Simulation summary

Within LAK, YbIr2 in Fd-3m is found to have a N(E) within ~0.4 eV of EF of 0.780 states/eV per atom.

Within HLE16, Ra2TeF2 in I4/mmm (remark: doubtful) is found to have a CBM effective mass of 0.82 m₀.

MgZnC2N4 in P2/m was studied in DFT (r2SCAN), where its CBM effective mass equals 0.59 m₀.

Within B3LYP, AgNCO in R-3 is found to have a calculated widest gap in the density of states around EF of 4.487 eV and a calculated energy gap between occupied and unoccupied states of 4.487 eV.

hexagonal GaS was studied in HSE06+D3(BJ), where its calculated widest gap in the density of states around EF equals 2.425 eV and its calculated energy gap between occupied and unoccupied states equals 2.425 eV. As measured, GaS (P63/mmc) has a band gap of 2.5 eV.

Mn substituting for Fe (next to 4 Co, 4 Fe and 4 Pd) in Fe5Co2Pd2Ni in P4/mmm (10% Mn) was studied in DFT (PBEsol), where its N(E) within ~0.4 eV of EF equals 0.879 states/eV per atom, its spin polarisation near the Fermi level equals -48.10 %, its total magnetization of the cell equals 37.69 μ_B and its maximum spin magnetic moment on a single atom equals 3.268 μ_B.

Within DFT (r2SCAN), Sn4TeSe3 in Pm-3m (remark: doubtful: the cell and its end members may not have kept one structure) is found to have a mixing energy relative to SnTe and SnSe in the Fm-3m structure of 25.76 meV per atom.

Within AM05, a Sn_Ta center (site 1 of 2) in TiTaC in R3m (1/8 substitution) is found to have a N(E) within ~0.4 eV of EF of 0.650 states/eV per atom.

A Fe_Mg center in BaMgBiF in P4/nmm (1/8 substitution) was studied in DFT (PBEsol), where its total magnetization of the cell equals 4 μ_B and its maximum spin magnetic moment on a single atom equals 3.119 μ_B.

Within GAM, Hf2Zr3Se7Te3 in P1 is found to have a N(E) within ~0.4 eV of EF of 0.209 states/eV per atom.

Within r2SCAN+SOC, a Mo_Hf center (3-fold site) in Hf4SeS in P-6m2 (1/16 substitution) is found to have a N(E) within ~0.4 eV of EF of 0.540 states/eV per atom.

A Mg_Sb^{0} center in BaMg2Sb2 in C2/c (vs. pure elements, 40 atoms/cell) was studied in hybrid DFT (HSE06) (remark: doubtful: it includes the strain energy of another functional's geometry), where its defect formation enthalpy ΔHf equals 3.46 eV.